Task: estimate the r²SCAN result for ordered Sc0.5In0.5N in P2/m.
Answer: hole conductivity effective mass (directional harmonic mean) 0.620 m₀, arithmetic mean of the Voigt and Reuss shear moduli 118.9 GPa, modulus of elasticity (Hill average) 297.3 GPa, Poisson's ratio (Voigt–Reuss–Hill average) 0.250 and polycrystalline longitudinal elastic wave velocity vl 7.440 km s⁻¹

Task: estimate the PBEsol result for LiRbHgTe in F-43m.
Answer: hole conductivity effective mass (directional harmonic mean) 0.544 m₀ and median optical transition energy 2.873 eV

Q: What does LDA give for KSrHgAs in F-43m?
A: The hole conductivity effective mass (directional harmonic mean) is 0.349 m₀.

Q: What does MS0 give for CoPb2I6 in C2/m?
A: The hole conductivity effective mass (directional harmonic mean) is 0.580 m₀ and the maximum spin magnetic moment on a single atom is 2.586 μ_B.

Q: What does HSE06 give for Cs5CuSb2 in R-3m?
A: The hole conductivity effective mass (directional harmonic mean) is 0.887 m₀.

Task: estimate the r²SCAN result for LaGaIn2O6 in R-3 (remark: doubtful).
Answer: hole conductivity effective mass (directional harmonic mean) 1.818 m₀

Task: estimate the PBEsol result for Th4N4BrF3 in I4mm.
Answer: hole conductivity effective mass (directional harmonic mean) 1.111 m₀

Q: What does r²SCAN give for Tl2PbCl6 in P-3m1 (remark: doubtful)?
A: The hole conductivity effective mass (directional harmonic mean) is 1.776 m₀.

Task: estimate the PBEsol result for Cu2Ga2SeS3 in C2.
Answer: hole conductivity effective mass (directional harmonic mean) 0.284 m₀, arithmetic mean of the Voigt and Reuss shear moduli 35.77 GPa, modulus of elasticity (Hill average) 93.78 GPa, maximum phonon frequency at Γ (simulation cell) 344.4 1/cm, CuGaSe2–CuGaS2 mixing energy (I-42d endmembers as reference) 4.823 meV/atom and Poisson's ratio (Voigt–Reuss–Hill average) 0.311

Task: estimate the r²SCAN+D3(BJ) result for K2NaH2F in Cm.
Answer: hole conductivity effective mass (directional harmonic mean) 4.212 m₀

Q: What does PBEsol give for Cs3AgAuCl2Br3 in I4mm?
A: The hole conductivity effective mass (directional harmonic mean) is 2.077 m₀ and the maximum phonon frequency at Γ (simulation cell) is 190.0 1/cm.

Task: estimate the r²SCAN+D3(BJ)-ATM result for Al4N3P in Cm.
Answer: hole conductivity effective mass (directional harmonic mean) 0.398 m₀

Q: What does r²SCAN+rVV10 give for ordered Ti2Ni2InSb0.5As0.5 in I-4?
A: The hole conductivity effective mass (directional harmonic mean) is 0.887 m₀.

Task: estimate the SCAN result for Ca2AsPS6 in R3.
Answer: hole conductivity effective mass (directional harmonic mean) 1.653 m₀

Task: estimate the PBEsol result for ZnInAlSeS3 in P1 (remark: doubtful).
Answer: hole conductivity effective mass (directional harmonic mean) 0.482 m₀

Q: What does LDA give for Cs5CuO2Te in P4/mmm (remark: doubtful)?
A: The hole conductivity effective mass (directional harmonic mean) is 2.189 m₀.